Simulation summary

compound  symmetry  case  theory  remark  result
EuGe2-type BaSi₂  -  after r2SCAN structural relaxation  HSE06  -  areal ballistic conductance for transport normal to the (0001) plane 0.218 ×10¹⁵ S/m²; areal ballistic conductance for transport normal to the (101̄0) plane 0.245 ×10¹⁵ S/m²; areal ballistic conductance for transport normal to the (112̄0) plane 0.244 ×10¹⁵ S/m²; areal ballistic conductance for transport normal to the (101̄1) plane 0.232 ×10¹⁵ S/m²
Cl adsorbed on Si-terminated CoSi₂(111)  -  Cl at 2.0 at./nm², strongest binding site  RPBE on rescaled rev-vdW-DF2 geometries  the same calculation in rev-vdW-DF2 missed its lab check on pure metals; the thin clean slab is slightly more stable with its upper planes slid  adsorption energy (Cl taken from gaseous HCl minus ½ H2, negative if exothermic) -0.68 eV
Mo  #229  freestanding 0.67-nm-thick (110)-oriented thin film, d = 3 ML, current parallel to [001], T = 300 K  PBEsol + non-self-consistent spin-orbit coupling on rescaled r²SCAN geometries  not checked against measurements  ballistic Landauer conductance per unit width at μ − E_F = -0.2 eV 14.9 G₀/nm; ballistic Landauer conductance per unit width at μ − E_F = -0.1 eV 13.7 G₀/nm; ballistic Landauer conductance per unit width at μ − E_F = +0.1 eV 13.0 G₀/nm; ballistic Landauer conductance per unit width at μ − E_F = +0.2 eV 14.1 G₀/nm
hydroxylated (1̄11) face of monoclinic-phase HfO₂ bearing 2.3 terminal and 2.3 bridging OH groups per square nanometer  -  Si atom (in C3H9Si; bonded to 3 C, and to O of the surface) of the adsorbed product of the step O-H* + SiMe3(NMe2) → O-SiMe3* + HNMe2, at a coverage of 0.76/nm²  HSE06 ΔSCF on r²SCAN+rVV10 geometries  not checked against measurements; the product may have lower forms  Si 2p3/2 binding energy shift with respect to Si bound to one N and 3 C in gaseous (dimethylamino)trimethylsilane 0.12 eV
gaseous PdOCl⁻  -  triplet, anion of: chlorooxopalladium  ωB97X-D3(BJ)  -  mode 1 harmonic frequency (4 modes sorted low to high) 109 cm⁻¹; mode 2 harmonic frequency (4 modes sorted low to high) 109 cm⁻¹; mode 3 harmonic frequency (4 modes sorted low to high) 304 cm⁻¹; mode 4 harmonic frequency (4 modes sorted low to high) 753 cm⁻¹
aqueous cleavage of the Si-N bond of Si(NH2)3-NH2 (a cluster model of silicon nitride) by H2O2 (keeping its O-O bond)  -  3 additional explicit water molecules, 1 M etchant, associative mechanism  ωB97M-V/SMD//B3LYP-D4  this method missed its lab check; ωB97M-V's Si-N barriers are far below those from measured etch rates  Gibbs energy of activation at 25 °C taken as the largest increase from the reactants or any preceding minimum 51.0 kJ mol⁻¹; log10 of the per-bond transition state theory rate in s⁻¹ at 25 °C in 1 M etchant 3.9; log10 of the bimolecular Eyring rate constant per bond (L mol⁻¹ s⁻¹, 25 °C, dilute limit) 3.9
amorphous SiO₂ with 4.1 OH/nm²  -  reaction O-H* + Hf(OtBu)4 → O-Hf(OtBu)3* + tBuOH (Hf(OtBu)4 = tetrakis(tert-butoxo)hafnium) at a full inhibitor layer of (dimethylamino)trimethylsilane (bound by SiMe3(NMe2) + H* → SiC3H9* + C2H7N; 2.8 per nm²), less one molecule per cell,, 1.45 nm² supercell, gas pressure 10 Pa  transition-state theory on r²SCAN+rVV10  not checked against measurements; one patch of a glass that a learned potential made; the slab has a lower form; with estimated vibrations  Arrhenius activation energy at 250 °C, relative to the adsorbed state 0.57 eV; log10 of the first-order pre-exponential factor for reaction of the adsorbed species in s⁻¹ at 250 °C 10.7; log10 of the forward rate constant from the adsorbed state (s⁻¹) at 250 °C 5.2; log10 of the rate constant of the reverse reaction in s⁻¹ at 250 °C 6.4; Arrhenius activation energy for desorption of the gaseous product at 250 °C 0.58 eV; log₁₀ of the Arrhenius prefactor for desorption of the gaseous reaction product, in s⁻¹, at 250 °C 15.4
Cu  #225  substitutional-interstitial Rh-O pair (Rh on the Cu site), supercell with 108 lattice sites  r2SCAN  -  pair separation r(Rh–O) for the most stable structure identified 4.06 Å
Si₃Ge (P-4m2) doped with gallium to 3.8×10²⁰ cm⁻³ (3.12% of the germanium sites)  -  non-SOC calculation, ordered alloy host at its undoped r2SCAN lattice constants, periodic neutral impurity array  TASK on r²SCAN geometries  not checked against measurements  energy of the conduction valley at 0.33 of the way from Γ to Z relative to the band edge (undoped host) 0.254 eV; change on doping in the energy of the conduction valley at 0.33 of the way from Γ to Z relative to the band edge -0.007 eV
4H-SiC  P63mc  interstitial Ta, in the growth that favours it most, with chemical potentials relative to the elements of -0.98 eV for Ta  r²SCAN with HSE06 band edges  a lower state may be missing; not checked against measurements  E_f(q = +2, E_F = E_VBM) 7.34 eV; E_f(q = +1, E_F = E_VBM) 9.08 eV; E_f(q = 0, E_F = E_VBM) 11.57 eV; E_f(q = -1, E_F = E_VBM) 14.39 eV; defect formation enthalpy with the Fermi energy at midgap 10.48 eV
Si  -  Va(Si) defect, charge +1, spin 1/2, about D2d symmetry, nucleus: Si with 3 Si at 2.34 to 2.40 Å, with the most spin, mean of 4 alike  r²SCAN on HSE06 geometries  the ground state is unsure; may not be the lowest state of this charge; not fully relaxed; not the lowest state that a search found; the isotropic part lacks core polarization  ²⁹Si a_iso -133 MHz; silicon-29 dipolar hyperfine coupling constant (A∥ − A_iso)/2 -17.2 MHz
gas-phase ion-pair formation e⁻ + SnMe3(tBu) → SnMe2(tBu)⁺ + CH3⁻ + e⁻  -  -  r²SCAN-D4//ωB97X-D3(BJ)  not checked against measurements  thermodynamic threshold energy at 0 K 9.03 eV
C  #227  Nᵢ defect, charge +1, C2 but nearly C2v symmetry, atom: the defect's N, with 3 C as neighbours  r2SCAN  -  largest eigenvalue of the on-site force-constant matrix (all other atoms held fixed) 108.4 eV/Å²; self-force constant along the middle principal axis with the rest of the lattice frozen 62.8 eV/Å²; on-site force constant along the softest direction (all other atoms fixed) 10.9 eV/Å²
cluster of 5 Mg atoms on W(110)  -  no reaction with the surface  r²SCAN+rVV10  this method missed its lab check  energy of the heaped or upright form less the flat-lying form 1.58 eV
AlZr₃  #221  Va(Al) defect  RPBE + transition-state theory with r²SCAN vibrations  the same calculation in r2SCAN missed its lab check on diffusion in compounds  log₁₀ of the defect's own diffusivity (cm²/s, not multiplied by defect concentration) at 300 °C -17.5
SrTiO₃ (perovskite, 8 f.u. cell, 4 Ba in place of Sr)  -  unstressed Cc phase, one quasi-random configuration, a ≤ b ≤ c in the pseudocubic frame  LDA  not checked against measurements; the cell is polar, so this may be a frozen ferroelectric's response; omits the quantum motion that keeps real SrTiO3 non-polar; includes local shifts around the defects  polarization P from ionic displacements and formal charges 12.4 μC/cm2